{"formula": "GeO2/Ge(001) interface", "case": "O atom (bonded to 2 Ge at 1.75 to 1.87 Å with an angle of 106°; 2.2 Å from the defect's centre; 2.0 Å into the amorphous GeO2 from the interface) at interstitial H (charge -1; 0.1 Å into the amorphous GeO2 from the interface) in a stack", "xc": "HSE06 ΔSCF", "remark": "atoms' shifts narrowly missed their lab check; one small model of the interface; includes a wider rearrangement of the stack; atoms move off their sites", "core-level O 1s binding-energy shift (relative to the same atom without the defect) [eV]": -1.07}
{"formula": "BP:Sn (F-43m, [Sn] = 2.7×10²¹ cm⁻³, 6.25% of the B sublattice)", "case": "periodic charge-neutral doping, pristine r2SCAN lattice constants, SOC not included", "xc": "TASK on r²SCAN geometries", "remark": "not checked against measurements", "band velocity relative to the undoped band's (corrected for the array's band folding, at the Fermi surface)": 1, "spectral weight kept by the unfolded band (at the Fermi surface) [%]": 81, "share of the band on Sn (at the Fermi surface) [%]": 9.1, "share of the band on the replaced atom before doping (at the Fermi surface) [%]": 2.3}
{"formula": "zinc blende Al0.75Sc0.25N with Be on 2.08% of the cation sites and O on 2.08% of the anion sites", "case": "stress-free, one quasi-random Al35Sc12BeN47O cell", "xc": "DFT-LDA", "remark": "not checked against measurements", "lattice constant a [Å]": 4.451}
{"formula": "Cl at the asymmetric 104° grain boundary (2 -3 5)/(-1 0 -1) in MnP-type NiSi", "case": "lowest arrangement found, 3.16 solute atoms per nm²", "xc": "DFT (PBEsol)", "remark": "not checked against measurements; the solute changed the boundary's structure; counted from an added atom in the bulk, though it's lower there on a host's site; a lower structure may exist", "segregation energy from an interstitial site in bulk NiSi (negative if bound) (mean per solute atom) [eV]": -4.33}
{"formula": "clean, distorted cubic TaN(100) surface", "case": "Si atom (bonded to H and 3 C) of intact adsorbed SiHMe3, adsorbate coverage of 0.65 per nm²", "xc": "r²SCAN ΔSCF on r²SCAN+rVV10 geometries", "remark": "its lab check passed, but had no case like this; the thin slab distorts; the surface is metastable, as it has a lower form; the slab is probably too thin, so it may be 0.4 eV off; at best metastable, as a reacted form is lower; the hole is probably overscreened in this small cell", "core-level Si 2p3/2 binding energy (from the Fermi level, calibrated to one measured line) [eV]": 101.85}
{"formula": "gas-phase formation of SiH3Cl and AlH2(CH3) from SiH2ClCH3 and AlH3 via ligand exchange", "xc": "transition-state theory with Eckart tunneling on PBE0-D3(BJ)//ωB97X-D3(BJ)", "remark": "not checked against measurements", "log10 of the rate constant in cm³ molecule⁻¹ s⁻¹ (100 °C, high-pressure limit)": -23.4, "log10 of the rate constant in cm³ molecule⁻¹ s⁻¹ (200 °C, high-pressure limit)": -21.4, "log10 of the rate constant in cm³ molecule⁻¹ s⁻¹ (300 °C, high-pressure limit)": -20.0, "log10 of the rate constant in cm³ molecule⁻¹ s⁻¹ (400 °C, high-pressure limit)": -19.1}
{"formula": "TiO2", "sg": "I41/amd", "case": "anatase structure, in tension along [110], other stresses relaxed", "xc": "DFT (r2SCAN)", "transverse strain (perpendicular to the load and to [001], at 1% tensile strain) [%]": -0.4, "transverse strain (perpendicular to the load and to [001], at 2.5% tensile strain) [%]": -1.0, "transverse strain (perpendicular to the load and to [001], at 5% tensile strain) [%]": -1.9}
{"formula": "amorphous In-Ga oxide (In:Ga = 3:1)", "case": "O atom (bonded to 4 In; 3.50 Å from the defect) at an O vacancy (charge 0; the missing O was bonded to 4 In; nearest metals In at 1.7 Å, In at 2.3 Å, In at 2.6 Å, In at 2.7 Å and Ga at 2.9 Å)", "xc": "DFT (r2SCAN)", "remark": "such values missed their lab check; a learned potential made the glass; it may ionize in a larger cell", "quadrupole coupling C_Q of ¹⁷O [MHz]": 1.00, "field-gradient asymmetry η": 0.08}
{"formula": "GaN", "case": "H–Mn defect pair (H_i–Mn_Ga), charge +1, spin 2, about Cs symmetry, nucleus: N with 4 Ga at 1.98 to 2.02 Å and 1 Mn at 2.43 Å, 2.43 Å from the atom with the most spin", "xc": "hybrid DFT (HSE06)", "net p spin on the atom (in its PAW sphere) [electrons]": 0.042}
{"formula": "Pt(111) (clean surface)", "case": "F atom (in FN; bonded to N) of reacted NF3 (split into FN (on Pt) and 2 × F (on Pt)), adsorbate coverage of 0.94 per nm²", "xc": "PBEsol ΔSCF on r²SCAN+rVV10 geometries", "remark": "not checked against measurements; other products may be lower", "core-level F 1s binding-energy shift (relative to F bonded to N in gaseous NF3, after adding the adsorbate-free surface's work function) [eV]": -4.00}
{"formula": "α-quartz SiO2", "sg": "P3221", "case": "F on O's site next to Mg on Si's site, in its lowest form at each charge", "xc": "DD-r²SCAN", "remark": "not checked against measurements", "lowest principal value of the elastic dipole (positive if it expands the crystal) (charge -1, Fermi level at the valence band top) [eV]": 1.3, "middle principal value of the elastic dipole (positive if it expands the crystal) (charge -1, Fermi level at the valence band top) [eV]": 2.5, "highest principal value of the elastic dipole (positive if it expands the crystal) (charge -1, Fermi level at the valence band top) [eV]": 7.9}
{"formula": "beta-Si3N4", "sg": "P63/m", "case": "Al on Si's site next to O on N's site, on the N site with 3 Si neighbours at a mean 1.73 Å, net spin 0 μB at charge 0 and 1 μB at charge -1", "xc": "DD-r²SCAN", "remark": "one charge is never the lowest (negative U); one vibration describes it poorly; from an extrapolated curve; such values missed their lab check", "Huang Rhys factor (charge -1, from the geometry of charge 0)": 58}
{"formula": "ferroelectric orthorhombic HfO2", "case": "N atom occupying an O lattice site (N_O), O site in a shell of 3 Hf, mean radius 2.10 Å, charge states +3 and +2 with net moments of 0 μB and 1 μB respectively", "xc": "DD-r²SCAN", "remark": "it has rearranged away from the named sites; a lower electronic state was found; one vibration describes it poorly; such values missed their lab check", "Huang Rhys factor (charge +3, from the geometry of charge +2)": 33, "effective phonon energy (charge +3, along the +3/+2 configuration coordinate) [meV]": 71, "Huang Rhys factor (charge +2, from the geometry of charge +3)": 110, "effective phonon energy (charge +2, along the +3/+2 configuration coordinate) [meV]": 35}
{"formula": "p(2×2) asymmetric-dimer reconstruction of clean Ge(100)", "case": "C atom (in CH3; bonded to 3 H, and to Ge of the surface) of the adsorbed product of the step AlMe3 → AlMe2* + Me*, adsorbate coverage of 0.78 per nm²", "xc": "r²SCAN ΔSCF on r²SCAN+rVV10 geometries", "remark": "not checked against measurements; the product may have lower forms", "core-level C 1s binding-energy shift (relative to C bonded to 3 H and Al in gaseous AlMe3) [eV]": -0.87, "initial-state part of the C 1s shift (relative to C bonded to 3 H and Al in gaseous AlMe3) [eV]": 1.39, "final-state (screening) part of the C 1s shift (relative to C bonded to 3 H and Al in gaseous AlMe3) [eV]": -2.26}
{"formula": "a-InGaZnO (In:Ga:Zn = 2:3:1)", "case": "O atom (bonded to 2 In and 1 Ga; to 3 In without the defect; 2.18 Å from the defect) at an O vacancy (charge +2; the missing O was bonded to 1 In, 1 Ga and 1 Zn; nearest metals Zn at 1.7 Å, Ga at 1.9 Å, In at 2.3 Å, Ga at 3.5 Å and Ga at 3.8 Å)", "xc": "DFT (r2SCAN)", "remark": "not checked against measurements; a learned potential made the glass; without the cell's charged background, about 0.2 eV higher per unit of positive charge; with the core hole its sign may differ", "initial-state O 1s binding-energy shift (relative to its element's mean in the defect-free film) [eV]": -0.07, "initial-state O 1s binding-energy shift (relative to the same atom without the defect) [eV]": 0.65}
{"formula": "single Pd_Al defect 4.7 Å beneath the Al-terminated (001) surface of θ-CuAl2", "xc": "BEEF-vdW on rescaled rev-vdW-DF2 geometries", "remark": "the same calculation in rev-vdW-DF2 missed its lab check on pure metals", "substitution energy (Pd taken from solid Pd, Al returned to solid Al) [eV]": -0.80}